Calculated properties

compound  space group  system  functional  result
orthorhombic MnNi5Zn6(001)  Immm  t_film = 5.6 Å  HISS  work function φ 4.42 eV
ZrSn3Se8  P2/m  As substituting for Se (site 1 of 3), 1 in 16  rVV10  density of states within about 0.4 eV of the Fermi energy 0.369 states/eV per atom
hexagonal BaTiBi3  P63/mmc  -  hybrid DFT (HSE06)  density of states within about 0.4 eV of the Fermi energy 0.484 states/eV per atom
Ta2Te3  -  I_Te center (site 1 of 3) in a sheet, 1/18 substitution  DFT (PBEsol)  density of states within about 0.4 eV of the Fermi energy 0.358 states/eV per atom